Simulation summary

compound & space group & system & functional & remark & result \\
\hline
non-polar orthorhombic (Pbcn) HfO2 with Ce on 12.5% of the cation sites, with the dopants filling adjacent cation planes in turn, normal to the polar phase's c axis & - & stress-free, Hf28Ce4O64 cell & HSE06 on r2SCAN+rVV10 geometries & not checked against measurements & energy relative to the polar Pca21 phase 2.9 meV per formula unit \\
neutral Al atom interacting with a neutral Ca atom in vacuum & - & lowest electronic state found, relative to the separate atoms & scalar-relativistic Hartree-Fock & not checked against measurements & interaction energy (1.6 Å apart) 10.74 eV; interaction energy (1.8 Å apart) 6.189 eV; interaction energy (2 Å apart) 3.509 eV; interaction energy (2.2 Å apart) 1.897 eV; interaction energy (2.4 Å apart) 0.924 eV; interaction energy (2.6 Å apart) 0.403 eV \\
monoclinic (P21/c) Hf0.5Zr0.5O2 with Ba on 3.12% of the cation sites and compensating vacancies on 1.56% of the O sites & - & clamped to the polar phase's (001) plane at -3% biaxial strain, in its own lowest orientation, one quasi-random Zr16Hf15BaO63 cell & HSE06 on r2SCAN+rVV10 geometries & not checked against measurements & computed band gap (counting any defect levels) 5.30 eV \\
elementary step CHCHCCHO* + * → CHCHCCH* + O* on Cu(111) & - & - & harmonic transition-state theory on r2SCAN+rVV10//rev-vdW-DF2 & the same calculation in rev-vdW-DF2 missed its lab check on barriers & log10 of the forward rate constant in s⁻¹ (200 °C) -7.7; log10 of the forward rate constant in s⁻¹ (300 °C) -4.0; log10 of the forward rate constant in s⁻¹ (400 °C) -1.5; log10 of the backward rate constant in s⁻¹ (300 °C, per site at unit coverages) 1.5 \\
short-circuited Ag(001)/KNbO3(001)/Ag(001) capacitor with a tetragonal P4mm film & - & 17 cation planes thick, ending in KO, fcc Ag strained to fit the film, abrupt single-domain model & HSE06 band edges on the r2SCAN+rVV10 line-up & this method missed its lab check; sensitive to the k-mesh; carriers spilled into the film in r2SCAN+rVV10, so barriers and fields reflect a pinned band edge, not the interface & electron barrier (interface that the polarization points away from) 2.30 eV; electron barrier (interface that the polarization points toward) 1.41 eV; hole barrier (interface that the polarization points away from) 0.61 eV; hole barrier (interface that the polarization points toward) 1.49 eV \\
a-Al2O3 (7.2 OH/nm²) & - & MoOCl4 adsorbed on a full inhibitor layer of aniline (bound by aniline + OH* → C6H6N* + H2O; 4.5 per nm²), less one molecule per cell,, 1.11 nm² cell, gas at 10 Pa & transition-state theory on optB88-vdW//r2SCAN+rVV10 & not checked against measurements; one patch of a glass that a learned potential made; the slab has a lower form; with estimated vibrations & log10 of the equilibrium fractional coverage by the intact molecule, ignoring reactions (400 °C) -4.2 \\
Ir(111) (clean surface) & - & O atom (in ClMoO2; bonded to Mo, and to Ir of the surface; one of 2 alike) of the adsorbed product of the step MoO2Cl2 → MoO2Cl* + Cl*, coverage 0.98 per nm² & RPBE ΔSCF on r2SCAN+rVV10 geometries & its lab check passed, but had no case like this; the product may have lower forms & core-level O 1s binding energy (from the Fermi level, calibrated to one measured line) 530.12 eV \\
O vacancy near the amorphous Al2O3/amorphous InGaZnO4 interface & - & 2.0 Å into the amorphous Al2O3 from interface 2, at a site bonded to 2 Al & DFT-HSE06 & one site in one model; not converged with the cell's size; a lower structure may be missing; this method missed its lab check & effective correlation energy U (charge +1) -1.95 eV \\
Al-site Ti at the [1-10] symmetric tilt Σ3 (111) grain boundary in CsCl-type RhAl & - & most stable site, one solute atom per 0.61 nm² & DFT-r2SCAN & - & shortest Ti-Rh distance from the solute 2.55 Å; shortest Ti-Al distance from the solute 2.87 Å; Voronoi volume of the Ti solute 13.5 Å³ \\
pseudomorphic platinum on a bare TaC (100) surface & - & - & DFT-PBEsol & the same calculation in r2SCAN+rVV10 missed its lab check on wetting & energy per atom to add monolayer 1 from the unstrained bulk metal (negative if it wets) 0.51 eV; energy per atom to add monolayer 2 from the unstrained bulk metal 0.13 eV; energy per atom to add monolayer 3 from the unstrained bulk metal 0.15 eV; change in surface energy from the first monolayer, against the bulk metal 0.82 J/m² \\
a free-standing (001) film of 6 cation layers cut from anatase (I41/amd) TiO2 & - & at +2% biaxial strain, bare & r2SCAN+rVV10 & not checked against measurements & mean bond length of O bound to 2 cations (at the surface) 1.99 Å; mean Bader charge of O bound to 2 cations (at the surface) -1.08 e; mean bond length of O bound to 3 cations (at the surface) 1.96 Å; mean Bader charge of O bound to 3 cations (at the surface) -1.19 e \\
MgF2 surface with (110) orientation & - & reaction Mg* + pyridine(g) → Mg(py)* (py = pyridine) at a top Mg atom (originally bonded to 5 F), 1.58 nm² cell & rev-vdW-DF2//r2SCAN+rVV10 & not checked against measurements & reaction energy of the ligand's uptake -1.36 eV \\
interstitial H near SiO2-covered polar faces of GaN & - & 5.0 Å into the GaN from interface 1, the Ga face, (0001), of GaN against SiO2, bonded to 1 N at charge +1, bonded to 3 Ga at charge -1 & DFT-HSE06 & one site in one model; this method missed its lab check & effective correlation energy U (charge 0) -1.89 eV \\
monoclinic HfO2(001) on amorphous SiO2 & - & O atom (bonded to 1 H at 0.96 Å and 2 Hf at 2.10 to 2.15 Å; bonded to the added H; 0.5 Å into the monoclinic HfO2 from the interface) at interstitial H (charge +1; 0.4 Å into the amorphous SiO2 from the interface) in a stack & r2SCAN ΔSCF on HSE06 geometries & atoms' shifts narrowly missed their lab check; one small model of the interface & core-level O 1s binding-energy shift (relative to the mean line inside the monoclinic HfO2 without the defect) 2.08 eV \\
unsupported slab model of β-Ga2O3(-201) built from 6 cation layers of the C2/m crystal & - & indexed on a 12.2 × 3.0 × 5.8 Å cell, 2×1 cell, with 2 × (O replaced by NH) on each face per 45 Å² cell & r2SCAN+rVV10 & not checked against measurements; sensitive to the arrangement of H; the k-mesh can miss a band edge & ionisation energy (mean of both faces) 6.54 eV; electron affinity (mean of both faces) 3.69 eV; computed band gap (counting any surface states) 2.85 eV \\
NH2- and H-passivated Si(100)-2×1 (one of each per dimer, NH2 lining one side of the row and H the other) & - & Cl atom (bonded to B; one of 3 alike) of intact adsorbed BCl3, coverage 0.85 per nm² & r2SCAN ΔSCF on r2SCAN+rVV10 geometries & its lab check passed, but had no case like this & core-level Cl 2p3/2 binding energy (from the vacuum level of the adsorbate-free surface, calibrated to one measured line) 203.46 eV \\
reduced-density amorphous InGaZnO4 (ρ = 5.24 g cm⁻³) & - & O atom (neighbours Zn at 1.86 Å (which has 4 O), In at 2.17 Å (6 O), Ga at 2.21 Å (5 O), In at 2.21 Å (5 O); 2.59 Å from the defect) at an O vacancy (charge +1; the missing O was bonded to 2 In and 2 Zn; nearest metals In at 1.8 Å, In at 2.1 Å, Zn at 2.2 Å, Zn at 2.3 Å and Ga at 3.4 Å) & HSE06 on r2SCAN geometries & a learned potential made the glass; this form is never the stable one in HSE06 & net s spin on the atom (in its PAW sphere) 0.004 electrons; net p spin on the atom (in its PAW sphere) 0.039 electrons \\
substitutional N on the O site in amorphous In-Ga-O (In:Ga = 2:1) & - & at an O site originally bonded to Ga at 1.90 Å, In at 2.03 Å, In at 2.18 Å & HISS & a learned potential made the glass; not checked against measurements, and a related check on crystals missed; a single hole may be bound too weakly; one site in one model & transition level below conduction band (+1/0) 0.75 eV; transition level below conduction band (0/-1) 0.25 eV; transition level above valence band (+1/0) 2.62 eV; transition level above valence band (0/-1) 3.12 eV \\
La on Al's site in a stack of amorphous Al2O3 between Mo(110) electrodes with 6.2 more O per nm² & - & 2.4 Å from the electrode's outer plane at interface 1, at a site bonded to 5 O, 8.9×10¹³ per cm² & LAK & one site in one model; only its sign was checked against measurements & shift of the electron barrier (positive if the effective work function rises) 0.02 eV \\
the reaction CN* → C* + N* on Si/Ti-terminated C54-TiSi2(131) (axes a < b < c) & - & - & rev-vdW-DF2 & this method missed its lab check & activation barrier from the adsorbed reactant 1.44 eV \\
a-SiO2 (4.1 OH/nm²) & - & N atom (in C11H24HfN3; bonded to 2 C and Hf; one of 2 alike) of reacted HfCp(NMe2)3 (turned into C11H24HfN3 (with H from the slab, on O)), coverage 0.69 per nm² & r2SCAN+rVV10 & one small patch, and a learned potential made the glass; the surface is metastable, as it has a lower form; other products may be lower & shortest bond length N-C 1.45 Å; longest bond length N-C 1.46 Å; bond length N-Hf 2.05 Å; height above the adsorbate-free surface's top heavy atom 1.2 Å \\
hexagonal Zr & P63/mmc, no. 194 & diffusion of interstitial O, in the fastest direction, nearly isotropic, under 1 bar of O2, as if the solution stayed dilute and no compound formed & RPBE + harmonic transition-state theory on rescaled r2SCAN geometries and vibrations & the same calculation in r2SCAN missed its lab check on diffusivities; beyond the dilute limit, so only a formal value & log10 of the permeability in atoms/(m s) (100 °C) 62.8; log10 of the permeability in atoms/(m s) (400 °C) 42.8; log10 of the permeability in atoms/(m s) (800 °C) 33.6 \\
Ta2N & P-31m & interstitial H, most stable site, H next to 6 Ta and 2 N & DFT-r2SCAN & - & shortest H-Ta distance 2.17 Å; shortest H-N distance 2.49 Å; distance of H from the nearest ideal Ta site 2.16 Å \\
the gas-phase reaction Ti(NEt2)(OMe)3 → Ti(NHEt)(OMe)3 + C2H4 & - & - & transition-state theory on ωB97M(2)//PBE0-D3(BJ) & not checked against measurements & log10 of the high-pressure rate constant in s⁻¹ (200 °C) -17.8; log10 of the high-pressure rate constant in s⁻¹ (300 °C) -12.3; log10 of the high-pressure rate constant in s⁻¹ (400 °C) -8.5 \\